Ga4Al4P7As [P1], neutral H interstitial, 32-atom cell | PBEsol+D3 (remark: doubtful) | net magnetic moment of the simulation cell (spin only): 0.000 Bohr magnetons | max. atomic spin moment m_s: 0.000 Bohr magnetons